Nb2MoCN2 [P3m1], hafnium substituting for niobium (next to 3 C and 3 N), 1 in 8 by HSE06 => density of states within about 0.4 eV of the Fermi energy 0.195 states/eV per atom
V6MoFe [Pm-3], neutral vanadium antisite on the iron site, 32-atom cell by r2SCAN => density of states within about 0.4 eV of the Fermi energy 1.088 states/eV per atom
WMoRuPt [Pmmm] by r2SCAN+SOC => density of states within about 0.4 eV of the Fermi energy 0.571 states/eV per atom
Zr3Nb2TaGe4 [P2/m] by MS-PBEl => density of states within about 0.4 eV of the Fermi energy 0.397 states/eV per atom
Ni2Al9 [P21/c], neutral aluminum antisite on the nickel site, 44-atom cell by r2SCAN => density of states within about 0.4 eV of the Fermi energy 0.326 states/eV per atom
Sr6Mg2N [Fm-3m], neutral vacant strontium site, 36-atom cell by optB88-vdW => density of states within about 0.4 eV of the Fermi energy 0.956 states/eV per atom
In5Ga2As2Sb5 [Cm], Mg substituting for In (site 3 of 5), 1 in 15 by r2SCAN => density of states within about 0.4 eV of the Fermi energy 0.134 states/eV per atom
La2Ir3CuAl4 [C222], gallium substituting for aluminum (site 2 of 3), 1 in 12 by r2SCAN => density of states within about 0.4 eV of the Fermi energy 0.615 states/eV per atom
Pt5Cu7 [P3m1], gallium substituting for platinum (site 2 of 5), 6.67% Ga by LDA => density of states within about 0.4 eV of the Fermi energy 0.486 states/eV per atom
nickel diphosphide [Pnnm], copper substituting for nickel, 1 in 8 by PBEsol => density of states within about 0.4 eV of the Fermi energy 0.294 states/eV per atom
beta-tungsten by HISS => density of states within about 0.4 eV of the Fermi energy 0.255 states/eV per atom
MoIr6Rh [P-6m2], neutral rhodium antisite on the iridium site (site 1 of 2), 24-atom cell by optB88-vdW => density of states within about 0.4 eV of the Fermi energy 1.016 states/eV per atom
Nb3WSeTe7 [Cm], neutral tellurium self-interstitial, 36-atom cell by rVV10 => density of states within about 0.4 eV of the Fermi energy 0.637 states/eV per atom
TaSn4S5Se5 [Cm] by r2SCAN+rVV10 => density of states within about 0.4 eV of the Fermi energy 0.128 states/eV per atom
rhombohedral bismuth, substitutional silver impurity, 1 in 32 by TM => density of states within about 0.4 eV of the Fermi energy 0.311 states/eV per atom
Zr4Ti3N7 [P-1] by PBEsol => density of states within about 0.4 eV of the Fermi energy 0.374 states/eV per atom
BaScO3 [Pm-3m], tin substituting for scandium, 1 in 8 by AM05 => density of states within about 0.4 eV of the Fermi energy 0.919 states/eV per atom
NbMo3S4Se4, sheet by HSE06 => density of states within about 0.4 eV of the Fermi energy 0.198 states/eV per atom
Y2IrNiAl [Imm2], palladium substituting for iridium, 25% Pd by r2SCAN => density of states within about 0.4 eV of the Fermi energy 0.696 states/eV per atom
Pd7GaAs2Te2 [I4/mmm], selenium substituting for tellurium, 1 in 4 by r2SCAN+SOC => density of states within about 0.4 eV of the Fermi energy 0.323 states/eV per atom
MnFe6CoB4 [Cmm2] by HISS => density of states within about 0.4 eV of the Fermi energy 0.247 states/eV per atom, spin polarization P close to the Fermi level -7.88 %, maximum local spin moment 3.423 μB
Mg2Pt4AlSi3 [P-4m2], neutral vacant aluminum site, 40-atom cell by r2SCAN => density of states within about 0.4 eV of the Fermi energy 0.377 states/eV per atom
Bi3Sb2S [C2/m] by optB88-vdW => density of states within about 0.4 eV of the Fermi energy 0.486 states/eV per atom
W5MoN6 [P3m1] by AM05 => density of states within about 0.4 eV of the Fermi energy 0.669 states/eV per atom
RhCu7 [Fm-3m], neutral Cu vacancy (next to 12 Cu), 32-atom cell by HSE06 (remark: doubtful: the k-mesh, or the interpolation on it, may be too coarse) => density of states within about 0.4 eV of the Fermi energy 0.311 states/eV per atom
TiNi3Si4 [Pm], neutral titanium self-interstitial, 32-atom cell by r2SCAN (remark: doubtful: a label or description may not fit the structure that was computed) => density of states within about 0.4 eV of the Fermi energy 0.466 states/eV per atom
MoCuAl2 [P4/mmm] by AM05 => density of states within about 0.4 eV of the Fermi energy 0.583 states/eV per atom, maximum local spin moment 0.000 μB
NbMo3S8, isolated sheet by r2SCAN => density of states within about 0.4 eV of the Fermi energy 0.304 states/eV per atom
Sc5SbBi4 [Immm], neutral Sc vacancy (site 1 of 3), 30-atom cell by PBEsol => density of states within about 0.4 eV of the Fermi energy 0.355 states/eV per atom
Y2AgZn4Al3 [C222], Cd substituting for Zn (site 2 of 3), 1 in 12 by PBEsol (remark: doubtful) => density of states within about 0.4 eV of the Fermi energy 0.391 states/eV per atom
FeW3 [Fm-3m], Ru substituting for W (next to 8 W), 1 in 24 by r2SCAN => density of states within about 0.4 eV of the Fermi energy 0.698 states/eV per atom, spin polarization P close to the Fermi level 25.74 %, net spin magnetic moment per cell 17.17 μB, maximum local spin moment 2.459 μB
Mo3Re2S10 [Cm], neutral vacant molybdenum site (site 2 of 3), 30-atom cell by r2SCAN-L (remark: doubtful: the average over energy may be far from the value at the Fermi level itself, and can even change the other way) => density of states within about 0.4 eV of the Fermi energy 0.190 states/eV per atom